Computed values

AsF4 (space group P1), at p = 1.5 GPa | MACE-MPA-0+D3(BJ) (machine-learned potential) | lowest optical phonon at the zone centre (negative if imaginary): 57.35 cm⁻¹
TbRu2B2 (space group I4/mmm) | r²SCAN | lowest optical phonon at the zone centre (negative if imaginary): 90.83 cm⁻¹
ZrGa2-type TiAl2, +2.25% shear, axes [100] and [001] | EAM (force field) | lowest optical phonon at the zone centre (negative if imaginary): 201.3 cm⁻¹
Ca2Au (space group I4/mmm) | optB88-vdW | lowest optical phonon at the zone centre (negative if imaginary): 118.1 cm⁻¹
Ga2AlNSb2 (space group Imm2) | PET-OMat-S (machine-learned potential) | lowest optical phonon at the zone centre (negative if imaginary): 53.96 cm⁻¹
TiTa2Nb3 (space group P4/mmm), -3% uniaxial strain along [110] | r²SCAN | lowest optical phonon at the zone centre (negative if imaginary): 46.19 cm⁻¹
niobium(II) oxide (space group Pm-3m), +3% (110) biaxial strain | r²SCAN | lowest optical phonon at the zone centre (negative if imaginary): 84.20 cm⁻¹
sodium zinc arsenate (space group I-4), [100] axis strained uniaxially by -1% | GGA-PBEsol | lowest optical phonon at the zone centre (negative if imaginary): 115.2 cm⁻¹ | mean electronic relative permittivity: 2.947 | long-wavelength refractive index (mean over directions): 1.717